Calculations on Sc2BeSi (space group P21/m) with r2SCAN yield a maximum on-site magnetic moment of 0.14 μB, a spontaneous magnetization of 0.09 T, a spin polarization ratio at the Fermi energy (absolute value) of 20 % and a min(E_non-FM) − EFM of 8 meV per magnetic atom.
With HSEsol, we obtain for Cu5O2(AsO4)2 (space group P-1) a maximum on-site magnetic moment of 0.73 μB, a spontaneous magnetization of 0.00 T and a min(E_non-FM) − EFM of -8 meV per magnetic atom.
With r2SCAN, we obtain for MnFeGa2 (space group Pmmm) a maximum on-site magnetic moment of 3.36 μB, a spontaneous magnetization of 0.00 T, a spin polarization ratio at the Fermi energy (absolute value) of 0.00 % and a min(E_non-FM) − EFM of -73 meV per magnetic atom.
Calculations on Sc6Ni2Ru (space group Immm) with r2SCAN (remark: the magnetic order is undecided) yield a maximum on-site magnetic moment of 0.08 μB, a spontaneous magnetization of 0.04 T, a spin polarization ratio at the Fermi energy (absolute value) of 5 % and a min(E_non-FM) − EFM of 2 meV per magnetic atom.